clean (111) surface of copper, reaction MoOF4 → MoOF3* + F*, 0.88 nm² supercell; rev-vdW-DF2//r2SCAN+rVV10 (remark: not checked against measurements); adsorbed-product state energy with respect to the isolated reactants (with annealing of the surface) 0.04 eV
cleavage of fluorine from surface-bound AlCl₂F, with AlCl₂ and F both staying adsorbed, on Al₃Ta(110) terminated by aluminum; r2SCAN+rVV10//rev-vdW-DF2 (remark: this method puts whole depositions too far uphill); reaction energy at infinite separation of the adsorbed species 0.84 eV
dissociation of adsorbed SiHCl₂ into adsorbed SiCl₂ and adsorbed H on the Ru/Si-terminated (110) surface of CsCl-type RuSi; r2SCAN+rVV10//rev-vdW-DF2 (remark: not checked against measurements); reaction energy at infinite separation of the adsorbed species 0.21 eV
H₂(ads) → 2 H(ads) on Mo(110) with 7.1 preadsorbed F atoms per nm², surface cell area 1.12 nm²; optB88-vdW//rev-vdW-DF2 (remark: not checked against measurements; the layer rearranges into a higher form than its reference, and a lower one may exist); reaction energy at infinite separation of the adsorbed species -0.76 eV
clean (110) surface of tungsten, reaction HfCl4 → HfCl3* + Cl* at a full inhibitor layer of hexanethiol (bound by HexSH → C6H13S* + ½ H2; 6.1 per nm²), less one molecule per cell,, 1.48 nm² supercell; r2SCAN+rVV10 (remark: not checked against measurements; the inhibitors move aside, over an unknown barrier; the reference layer relaxed to a lower form); reaction energy with the products still adsorbed, referenced to the separated reactants -0.84 eV
methylated amorphous SiO2 (a model of SiOCH), with 2.8 Si-CH3 and 1.4 OH per nm², reaction O-H* + benzaldehyde → O-(benzaldehyde·H)*, 1.45 nm² cell; ωB97M-V//r2SCAN+rVV10 (remark: not checked against measurements; one patch of a glass that a learned potential made; the slab may have a lower form); reaction energy with the products still adsorbed, referenced to the separated reactants -0.67 eV
elementary step SiHCH₃* + * → SiCH₃* + H* on Ru(0001); rev-vdW-DF2 (remark: not checked against measurements; a bond is so stretched that an adsorbate may be little more than its pieces); reaction energy at infinite separation of the adsorbed species -0.14 eV
Si(111) with one Cl on each top Si atom, etch step (*Si)2SiCl2 + Cl(g) → (*Si)SiCl3 + *Si• (Cl• breaking the Si-Si back bond; once the site has reacted with 1 Cl2), 1.15 nm² surface cell; rev-vdW-DF2//r2SCAN+rVV10 (remark: not checked against measurements; an adsorbed atom starts beneath the surface; includes the strain of a crowded layer; its electronic state is in doubt; other bonds change too; without the halogen atom's spin-orbit coupling); energy of the product relative to the separated reactants -2.66 eV